hydrogen-covered 2×1 silicon (001) surface, band of the Si-H stretch of SiH bonded to two Si and Sn (one mode per cell) at the reacting site after the step H* + H* → H2(g) (at neighbouring atoms of two dimers in one row (Si-H and Sn-H)), 2.4 nm² cell by DFT-PBEsol (remark: not checked against measurements; the product may have lower forms) => infrared intensity (per cell, field normal to the surface) 13 km/mol
hydroxylated α-cristobalite SiO2(101) (single silanols, 4.9 OH/nm²), band of the Si-O stretch of OH bonded to Si (mixed with the motion of the slab's own bonds; the lower in wavenumber of 2 such; one mode per cell) at the reacting site after the step O-H* + HfCl4 → O-HfCl3* + HCl, 1.6 nm² cell by r²SCAN+rVV10 (remark: not checked against measurements; the product may have lower forms) => infrared intensity (per cell, field normal to the surface) 39 km/mol
O/Ru(0001) at θ = 1/4 ML, hcp hollow sites, (2×2), band of the bend of CH bonded to two C and Pt (mixed with the C-C stretch of CH bonded to two C and Pt; the 3rd highest in wavenumber of 5 such; 3 modes per cell) at the reacting site after the step Pt(MeCp)Me3 → C9H15Pt* + H* (Pt(MeCp)Me3 dissociates at a C-H bond of the ring's methyl), 1.0 nm² cell by r²SCAN+rVV10 (remark: not checked against measurements; the product may have lower forms) => infrared intensity (per cell, field normal to the surface) 14 km/mol
α-Al2O3(0001) surface without adsorbates, band of the antisymmetric N-C stretch of CH3 bonded to N (one mode per cell) at the reacting site after the step SiMe3(NMe2) → SiMe3* + NMe2*, 1.4 nm² cell by r²SCAN+rVV10 (remark: not checked against measurements; other bonds also changed, which the equation doesn't show; the product may have lower forms) => infrared intensity (per cell, field normal to the surface) 0.0 km/mol
OH-terminated amorphous InGaZnO4 (6.9 OH nm⁻²), band of the O-H stretch of hydrogen-bonded OH bonded to two Zn (mixed with the O-H stretch of hydrogen-bonded OH bonded to In and Zn; one mode per cell) at the reacting site before the step O-H* + O-SiH2(NEt2)* → (O)2SiH2* + HNEt2 (earlier: SiH2(NEt2)2 binds at O-H and loses NEt2 as HNEt2), 1.2 nm² cell by r²SCAN+rVV10 (remark: not checked against measurements; one small patch, and a learned potential made the glass) => infrared intensity (per cell, field normal to the surface) 22 km/mol
H-covered Al0.25Ga0.75N(0001), band of the Ga-H stretch of GaH bonded to three N (2 modes per cell) at the reacting site before the step H* + H* → H2(g) (at two neighbouring top atoms (Ga-H and Ga-H); with H on three top atoms in four), 1.0 nm² cell by DFT-PBEsol (remark: not checked against measurements) => infrared intensity (per cell, field normal to the surface) 39 km/mol
clean (111) surface of iridium, band of the skeletal bend at N bonded to two C and two Ir (mixed with the skeletal bend at Ir bonded to 9 Ir and N; the 3rd highest in wavenumber of 3 such; one mode per cell) at the reacting site before the step SiMe3* → SiMe2* + Me* (earlier: SiMe3(NMe2) dissociates at its bond to NMe2), 1.0 nm² cell by r²SCAN+rVV10 (remark: not checked against measurements) => infrared intensity (per cell, field normal to the surface) 0.0 km/mol
clean (110) surface of molybdenum, band of the symmetric Mo-O stretch of O bonded to C and two Mo (2 modes per cell) at the reacting site after the step Ru(dmbd)(CO)3 → Ru(dmbd)(CO)2* + CO* (dmbd = 2,3-dimethylbutadiene), 1.1 nm² cell by r²SCAN+rVV10 (remark: not checked against measurements; the product may have lower forms) => infrared intensity (per cell, field normal to the surface) 0.1 km/mol
β-Si3N4(0001) with 6.0 NH2 and 6.0 NH per nm², band of the Si-N stretch of NH2 bonded to Hf and Si (one mode per cell) at the reacting site before the step N-Hf(NH2)(NEtMe)2* + NH3 → N-Hf(NH2)2(NEtMe)* + HNEtMe (earlier: Hf(NEtMe)4 binds at N-H and loses NEtMe as HNEtMe, then NH3 replaces the grafted group's NEtMe with NH2, releasing HNEtMe), 1.5 nm² cell by r²SCAN+rVV10 (remark: not checked against measurements) => infrared intensity (per cell, field normal to the surface) 45 km/mol
AlN(10-10) slab with a single H adsorbed on every top-layer N and a single OH on every top-layer Al, band of the symmetric Mo-O stretch of O bonded to Mo (one mode per cell) at the reacting site after the step O-H* + MoO2Cl2 → O-MoO2Cl* + HCl, 0.9 nm² cell by DFT-PBEsol (remark: not checked against measurements; the product may have lower forms; rough, from few k-points) => infrared intensity (per cell, summed over both in-plane directions) 150 km/mol
aminated monoclinic HfO2(001), with 3.8 bridging NH2 and 3.8 bridging OH per nm², band of the antisymmetric N-H stretch of weakly hydrogen-bonded NH2 bonded to two Hf (one mode per cell) at the reacting site after the step N-H* + MoO2Cl2 → N-MoO2Cl* + HCl, 1.1 nm² cell by DFT-PBEsol (remark: not checked against measurements; the product may have lower forms; rough, from few k-points) => infrared intensity (per cell, summed over both in-plane directions) 38 km/mol
bare (110) surface of GaAs, band of the Ga-Cl stretch of Cl bonded to Ga (one mode per cell) at the reacting site after the step MoO2Cl2 → MoO2Cl* + Cl*, 1.4 nm² cell by rev-vdW-DF2 (remark: not checked against measurements; the product may have lower forms) => infrared intensity (per cell, field normal to the surface) 5.7 km/mol